1. Ti6AlGaN2 (Amm2): SevenNet-0 (machine-learned potential) shear modulus (Hill average) 52.36 GPa, Young's modulus (Hill average) 138.7 GPa, Poisson's ratio (Hill average) 0.325, longitudinal speed of sound in a polycrystal 6.441 km/s, transverse speed of sound in a polycrystal 3.282 km/s, elastic Debye temperature 453.5 K
2. NaRbLa2O4 (P-6m2): DFT (PBEsol) (remark: doubtful: the cell is unstable against strain in DFT) elastic constant C11 150.5 GPa, elastic constant C12 74.65 GPa, elastic constant C13 27.06 GPa, elastic constant C33 103.3 GPa, elastic constant C44 -7.18 GPa
3. MoCr4Ga (F-43m): DFT-LDA volume 12.1 Å³/atom
4. HfPd9Sn2 (P4/mmm): HSE06 hybrid DFT calculated band gap 0.00 eV
5. tetrataenite (FeNi), +1.2% uniaxial strain along [001]: DFT (PBEsol) lattice constant a 2.462 Å, lattice constant c 3.567 Å, density 8.800 g/cm³, mean distance to the nearest neighbour 2.462 Å, shortest distance from Ni to its first shell of neighbours 2.462 Å, longest distance from Ni to its first shell of neighbours 2.492 Å; vs experiment: unstrained FeNi (tetrataenite, P4/mmm): density = 8.275 g/cm³ (calculated from cell); unstrained FeNi (tetrataenite, tetraauricupride type, P4/mmm): a = 2.533, c = 3.582 Å (primitive tetragonal cell, Z=1)
6. TiRuRhAl (F-43m), +2.4% biaxial strain in the (110) plane, other dimensions held: TPSS density of states within about 0.2 eV of the Fermi level 0.073 states/eV per atom
7. TiPtSn (P63/mmc), on the lattice of TiPtAl: WC density of states within about 0.2 eV of the Fermi level 0.708 states/eV per atom
8. Sc2GeS4 (Fd-3m), on the lattice of Sc2GeSe4: PBE0 calculated band gap 2.74 eV
9. HfTi3N2 (P4mm), +0.75% uniaxial strain along [001]: r2SCAN+SOC volume 13.1 Å³/atom
10. TiAu4 (I4/m), +1% biaxial strain in the (001) plane: DFT (PBEsol) energy relative to the unstrained cell 1.033 meV/atom, mean in-plane stress, positive in tension 1.120 GPa
11. Ag2HgGeSe2Te2 (P1): HSE06 hybrid DFT (remark: doubtful: it includes the strain energy of another functional's geometry) formation energy -0.19 eV/atom
12. C5FeO5 (C2/c), -1.2% biaxial strain in the (100) plane: HSE06+D3 mean electron effective mass 3.02 m_e
13. Mn2ZnGa (P4/mmm): PET-OMat-S (machine-learned potential) formation energy -0.08 eV/atom
14. Ca2CdPSb (Cmc21), +0.5% uniaxial strain along [100]: HSE06 hybrid DFT calculated band gap 1.42 eV
15. A15 V3Ge (Pm-3n), +3.6% shear strain between [110] and [001]: HISS density of states within about 0.2 eV of the Fermi level 0.771 states/eV per atom, energy relative to the unstrained cell 2.141 meV/atom, shear stress 1.628 GPa
16. MoCo3 (R-3m): DFT (PBEsol) net magnetic moment 0.15 μB/atom
17. SnSi6C3Ge4 (Cm): DFT (PBEsol) formation energy 0.16 eV/atom
18. PtAg3 (Pm-3m): r2SCAN meta-GGA volume 16.7 Å³/atom
19. USiS (P4/nmm), +0.8% biaxial strain in the (001) plane: HISS largest spin moment on one atom 1.844 μB
20. C2H3AgClN (P21/m), at 4.5 GPa: SG4 calculated smallest direct gap 2.968 eV
21. Sc4SnSe3 (Cmmm): r2SCAN meta-GGA bulk modulus 78 GPa
22. AgCuInTe3 (Cm): HSE06 hybrid DFT (remark: doubtful: it includes the strain energy of another functional's geometry) formation energy -0.27 eV/atom
23. C4HN5 (P21/c): MS-B86bl calculated smallest direct gap 4.250 eV
24. NaAl2S3I (Cm): PET-OMat-S (machine-learned potential) bulk modulus 25 GPa
25. K2Ga2As3 (P21/c), +1.5% uniaxial strain along [100]: GAM calculated band gap 1.13 eV
26. HAlSeO5 (C2/c): DFT (PBEsol) (remark: doubtful) hole mass (harmonic mean over directions) 2.814 m_e
27. RbAgSiH6 (P312): rMS-RPBEl hole mass (harmonic mean over directions) 0.862 m_e
28. CaBiSe2F (P4/nmm): MS2 mean electron effective mass 0.14 m_e
29. Mg4LaAl3 (P4/mmm), -2% biaxial strain in the (100) plane: r2SCAN meta-GGA density of states within about 0.2 eV of the Fermi level 0.336 states/eV per atom, energy relative to the unstrained cell 6.195 meV/atom, mean in-plane stress, positive in tension -2.139 GPa
30. YTe (P-6m2): DFT-LDA density of states within about 0.2 eV of the Fermi level 1.321 states/eV per atom, mean Fermi velocity 2.698 10⁵ m/s
31. Sc2Rh4GaAl (P4/mmm): MACE-MPA-0 (machine-learned potential) formation energy -1.03 eV/atom
32. SrTiV2O8 (P-3m1), started as P-3: PET-MAD-S 1.6+D3(BJ) (machine-learned potential) volume 14.4 Å³/atom